First-principles data

PBEsol gives the (001) surface of Pt2Mo-type MoNi2 (space group Immm) (3.8 Å film) a work function of 5.22 eV.
r2SCAN gives a neutral Li interstitial in wurtzite MgTe (space group P63mc) (36-atom cell, Te-rich) a formation energy of 1.00 eV.